DFT results

Task: estimate the PET-OMat-S (machine-learned potential) result for the neutral V_Ge defect in trigonal Sn2GeSe3 (space group P3m1) (24 atoms per supercell, pure elements as reference).
Answer: ΔEf 0.26 eV

Q: What does PBEsol+DMFT give for the Nb_Mn defect in cubic Cs2MnBr6 (space group Fm-3m) (1 out of 4)?
A: The largest screened d-shell local moment in the paramagnetic phase is 3.522 μ_B and the largest instantaneous d-shell magnetic moment is 3.709 μ_B.

Task: estimate the DFT (LDA) result for MnIr3Al2 (space group P-3m1).
Answer: net spin moment 0.67 μB/atom

Q: What does DFT (r2SCAN) give for the neutral V_N defect (site 5 of 5) in monoclinic In2B3N5 (space group Cm) (30-site supercell)?
A: The net spin magnetisation per cell is 1 μ_B and the max. atomic spin moment ms is 0.318 μ_B.

Q: What does hybrid DFT (HSE06) give for the neutral Al_Y defect in tetragonal YAlN2 (space group P-4m2) (32 atoms per supercell, pure elements as reference)?
A: The ΔEf is 0.00 eV.

Q: What does TASK give for a two-dimensional structure of monoclinic ZrPt2Se5Te (space group Cm) (number of layers: 2) (remark: doubtful)?
A: The EA is 4.18 eV.

Q: What does PET-OMat-S (machine-learned potential) give for HfZrFe2Cu (space group Cc)?
A: The K0 is 142 GPa.

Q: What does vdW-DF-cx give for the Cd_Ga defect (site 1 of 2) in tetragonal AgAuGa2Se4 (space group I-4) (1 out of 10) (remark: doubtful: it includes the strain energy of another functional's geometry)?
A: The substitution energy is 0.74 eV.